Calculated properties

With r²SCAN with HSE06 band edges, we obtain for largely disordered PtSc in contact with amorphous ZrO2, interfacial oxygen 4.5 nm⁻² (remark: a learned potential made the glass; doubtful) a hole barrier of 4.189 eV.